First-principles data

- C14H18Br2I2N2 in P-1: r2SCAN+D4 formation energy per atom -0.17 eV per atom
- hexagonal AlZnMg2 in P63/mmc, #194: DFT-HSE06 (remark: doubtful: it includes the strain energy of another functional's geometry) formation energy per atom 0.04 eV per atom
- rhombohedral Zr4C3P in R-3m, #166: WC (remark: doubtful: it includes the strain energy of another functional's geometry) formation energy per atom -1.10 eV per atom
- orthorhombic Nb5TaC6 in Amm2, #38: DFT-PBEsol formation energy per atom -0.22 eV per atom
- orthorhombic Ti2Sb2TeSe in Imm2, #44: DFT-HSE06 (remark: doubtful: it includes the strain energy of another functional's geometry) formation energy per atom -0.65 eV per atom
- tetragonal Ag4FeY5 in P4/mmm, #123: MACE-MPA-0 (machine-learned potential) formation energy per atom -0.24 eV per atom
- Ca8Hg6AlCd in Cmmm: BEEF-vdW (remark: doubtful: it includes the strain energy of another functional's geometry) formation energy per atom -0.39 eV per atom
- hexagonal ZnAuPt2Ba4 in P-6m2, #187: DFT-PBEsol formation energy per atom -0.55 eV per atom